Formula & Symmetry & Theory & Result & experimental value \\
\hline
RbLiPtTe$_2$ & P2$_1$/m & r2SCAN+rVV10 & crystal density 6.09 g/cm³; energy above the convex hull of competing phases 77 meV atom⁻¹; cohesion energy 3.55 eV/atom & - \\
BaMnO$_4$ & Pnma & r2SCAN meta-GGA & crystal density 4.67 g/cm³; energy above the convex hull of competing phases -19 meV atom⁻¹ & density 4.85 g/cm³ \\
Li2LaMg & Fm-3m & r2SCAN meta-GGA & crystal density 2.90 g/cm³; energy above the convex hull of competing phases 83 meV atom⁻¹; cohesion energy 2.18 eV/atom; total density of states (TDOS) at E$_F$ 1.40 per eV per atom & - \\
RbGd$_2$F$_7$ & Aem2 & GGA-PBE & crystal density 5.86 g/cm³; energy above the convex hull of competing phases 89 meV atom⁻¹; cohesion energy 5.36 eV/atom & - \\
Cs$_2$(OH)$_2$·H$_2$O & Imm2 & HSE06 hybrid DFT & theoretical E$_g$^dir 5.51 eV & - \\
BaMn$_2$SbAs & I4mm & r2SCAN meta-GGA & ΔE$_f$ -0.86 eV/atom & - \\
ThPb & Fm$\bar{3}$m & GGA-PBE & crystal density 10.68 g/cm³; energy above the convex hull of competing phases 79 meV atom⁻¹; cohesion energy 4.88 eV/atom; total density of states (TDOS) at E$_F$ 0.35 per eV per atom & ThPb (tetragonal, related to α-ThSi2, I41/amd): density 12.51 g/cm³ (X-ray density, X-ray powder diffraction) \\
PdTa$_2$Se$_6$ & C2/m & optB86b-vdW & crystal density 7.84 g/cm³; energy above the convex hull of competing phases -18 meV atom⁻¹; total density of states (TDOS) at E$_F$ 0.18 per eV per atom & - \\